DFT results

| Formula | Space group | System | experiment | Theory | Remark | EA [eV] |
|---|---|---|---|---|---|---|
| AgBaP | P6<sub>3</sub>/mmc | (11-20) face, 11.1 Å film | - | MGGAC | - | 2.8 |
| CdSnCl6 | R-3 | (11-20) surface, 9.4 Å film | - | HSE12 | - | 5.9 |
| Sr<sub>2</sub>TeBr<sub>2</sub> | R-3m | two-dimensional (2D) nanosheet, 1 layer | - | TASK | - | 1.8 |
| ordered MgSe<sub>0.5</sub>Te<sub>0.5</sub> | R-3m | (11-20) face, 10.0 Å film | - | LDA | - | 4.6 |
| HgP<sub>2</sub> | Pna2<sub>1</sub> | (100) face, 4.9 Å film | - | PBEsol | - | 3.7 |
| AlIn<sub>2</sub>N<sub>2</sub>As | Imm2 | (100) face, 5.5 Å film | - | PBEsol | - | 4.6 |
| CdMg<sub>5</sub>S<sub>6</sub> | - | slab cut parallel to the (010) plane, about 11 Å thick ({110} on the underlying cubic axes) | - | HSE06 | - | 3.1 |
| ordered Mg<sub>0.5</sub>Cd<sub>0.5</sub>Te | R3m | (11-20) face, 9.2 Å film | - | HSE12 | - | 3.3 |
| GaTaO4 | C2/m | (100) surface, 12.0 Å film | - | HSE03 | - | 2.5 |
| Cu<sub>2</sub>LaF<sub>6</sub> | C2/m | (010) face, 6.1 Å film | - | HISS | - | 5.1 |
| VInMgCl<sub>6</sub> | P312 | (11-20) face, 12.6 Å film | - | mBEEF | - | 6.0 |
| PbF<sub>3</sub> | Fm-3m | (001) face, 4.5 Å film | - | HSE06 | - | 4.7 |
| Ca<sub>2</sub>BaBr<sub>6</sub> | P-31m | (11-20) face, 3.7 Å film | - | HSEsol | - | 2.3 |
| Ni<sub>2</sub>TiHfSi<sub>2</sub> | R3m | (11-20) face, 4.0 Å film | - | PBEsol | - | 3.9 |
| K3Cl2I | P-3m1 | (11-20) surface, 4.6 Å film | - | HSE06 | - | 1.4 |
| copper(II) tetracyanoborate | C2/m | two-dimensional (2D) nanosheet, 1 layer | - | r2SCAN+D3(BJ)-ATM | - | 7.4 |
| corundum-type indium(III) oxide | - | (0001) face, 4.9 Å film | In2O3 (Ia-3): electron affinity = 4.5 eV | HSE06 | - | 3.7 |
| Cs<sub>3</sub>BAs<sub>2</sub> | C2/c | (110) face, 6.7 Å film | - | LDA | - | 1.7 |
| SrGe<sub>2</sub>P<sub>2</sub> | R-3m | two-dimensional (2D) nanosheet, 1 layer | - | rev-vdW-DF2 | - | 3.9 |
| Sr2CaP4 | Fdd2 | (010) surface, 4.3 Å film | - | SCAN | - | 1.6 |
| Fr2RbNbTe4 | I-42m | (100) surface, 9.2 Å film | - | HSE06 | doubtful: the cells may differ in a second way, such as a distortion that only some of them made, so their differences needn't come from the stated change | 3.3 |
| CoMgO<sub>3</sub> | R-3 | (10-11) face, 8.1 Å film | - | r2SCAN | - | 4.5 |
| ordered MoSe<sub>1.5</sub>Te<sub>0.5</sub> | - | two-dimensional (2D) nanosheet | - | PBEsol | doubtful | 4.0 |
| NiMgO<sub>3</sub> | R-3 | (0001) face, 4.5 Å film | - | PBEsol | - | 3.0 |
| AgSbS | Pnma | (100) surface, 6.2 Å film | - | r2SCAN | - | 4.3 |
| RbZnP | P63/mmc | (11-20) surface, 8.1 Å film | - | PBEsol | - | 2.2 |
| germanium phosphide | - | Si substitutional on P in a sheet, 1 in 18 | - | PBEsol | - | 5.3 |
| scandium(III) telluride | C2/m | (010) face, 12.2 Å film | - | r2SCAN+SOC | - | 4.3 |
| MnMg<sub>3</sub>O<sub>4</sub> | I4/mmm | (100) face, 4.3 Å film | - | r2SCAN | not the ground state | 1.9 |
| Y$_{2}$MnAsO$_{8}$ (1 0 0) surface | I$\bar{4}$m2, no. 119 | 10.6 Å thick film | - | HISS | - | 4.8 |
| AlLu<sub>2</sub>LaO<sub>6</sub> | Pmn2<sub>1</sub> | (010) face, 11.1 Å film | - | r2SCAN+D3(BJ) | - | 1.5 |
| La<sub>3</sub>PAs<sub>2</sub> | Immm | (100) face, 8.6 Å film | - | BEEF-vdW | - | 3.4 |